Q: What does r2SCAN meta-GGA give for Pt3Si in I4/mcm?
A: The εd of occupied Pt states is -3.91 eV.

Task: estimate the r2SCAN meta-GGA result for WPt in Pmma.
Answer: εd of occupied Pt states -4.71 eV